Within r2SCAN+rVV10, Rb2BeGeBr6 in R3 is found to have a field gradient Vzz (Be) of 0.92 ×10²¹ V/m², a field gradient's asymmetry (Be) of 0.00, a quadrupole coupling size (Be) of 1.18 MHz, a highest NQR line (Be) of 0.591 MHz, a field gradient Vzz (Ge) of -5.53 ×10²¹ V/m² and a field gradient's asymmetry (Ge) of 0.00.

the thallium lanthanum yttrium sulfide Tl3LaY2S6 in C2/m, no. 12 was studied in r2SCAN + spin-orbit coupling, where its valence spin splitting equals 0.00 meV, its valence spin splitting coefficient α equals 0.00 eV Å, its conduction spin splitting equals 0.00 meV and its conduction spin splitting coefficient α equals 0.00 eV Å.